Simulation summary

Q: What does r²SCAN shifted to the HSE06 gap give for NaCu(SO4)F (C2/c)?
A: The static index of refraction (electronic only) is 1.62, the high-frequency dielectric constant is 2.61, the refractive index at 589 nm is 1.64, the long-wavelength refractive-index anisotropy is 0.102, the birefringence at 589 nm is 0.119 and the reciprocal dispersive power is 42.